Simulation summary

Q: What does DFT-r2SCAN give for La<sub>2</sub>OS<sub>2</sub> in P2<sub>1</sub>/c?
A: The mean on site force constant (La) is 146 N/m, the mean on site force constant (O) is 114 N/m and the mean on site force constant (S) is 87 N/m.

Task: estimate the DFT-HSE06 result for jadeite (NaAlSi<sub>2</sub>O<sub>6</sub>).
Answer: electronic permittivity 2.69, refractive index 1.64, birefringence 0.016, reflectance below the gap 0.059 and electronic polarisability 8.67 Å³ per formula unit
Experimentally, NaAlSi2O6 (C2/c) has a refractive index of 1.65 (jadeite, at 589 nm, mean of highest and lowest indices) and a size of the birefringence of 0.013 (jadeite, at 589 nm).